Simulation summary

[DFT-HSE06] Al8C5S2 [P-3m1]: net magnetic moment = 0.0 μB per atom
[DFT-r2SCAN] LuYCo4 [Immm], no spin: volume = 16 Å³ per atom
[derived from first-order quasi-harmonic phonons in HSE06 (with r2SCAN's k-mesh correction)] Ba2Sc2O5 [Pbam]: thermoelastic relaxation strength at 300 K by HSE06 = 16.21 parts per thousand
[DFT-r2SCAN] Be2SnGeP4 [I-42m]: formation energy = -0.3 eV per atom
[DFT-r2SCAN] Ca2AgI5 [C2/m]: volume = 41 Å³ per atom
[r2SCAN+rVV10] Ba3Se4 [C2/m]: formation energy = -2.0 eV per atom
[DFT-r2SCAN] TbMgB5O10 [P2_1/c]: shear modulus = 78 GPa, Young's modulus = 202 GPa
[HSE06+D3] K2ZrO3 [P6_3/mcm]: energy above competing phases = -62 meV/atom
[r2SCAN+rVV10] Ta2ReMn [Fm-3m]: formation energy = -0.3 eV per atom
[r2SCAN, for the best-conducting or the mean polarisation] Hf7Ni3 [P6_3mc] (remark: above a zero of ε1 at 1.19 eV that is too damped to count): energy of the lowest plasmon for the best-conducting or the mean polarisation = 16.41 eV
[Meep, on r2SCAN] La3Ru4Ir4B6 [Fmmm]: wire-grid extinction ratio at 365 nm = 33.6 dB, wire-grid transmittance at 365 nm = 64 %
[r2SCAN+rVV10] La3Bi2Te3 [P6_3/mcm]: net magnetic moment = 0.0 μB per atom
[DFT-r2SCAN] Ni3H2Se [P4/nmm] (remark: the magnetic order is undecided): largest atomic moment = 0.22 μB, magnetisation = 0.08 T, size of the spin polarisation at Fermi level = 8 %, lead of parallel spins over the best other order = 0.5 meV per magnetic atom
[r2SCAN+rVV10] Zn2AsI [Pna2_1], temperature: 300: lattice thermal conductivity along c at 300 K by the Boltzmann equation in r2SCAN = 0.86 W/(m K)
[r2SCAN, of the electrons alone, at long wavelengths] Ba7HfTi6O21 [R3]: birefringence = 0.076, refractive index = 2.273
[DFT-r2SCAN] Sr3Nb4O8Te [P2_1/m]: bulk modulus = 119 GPa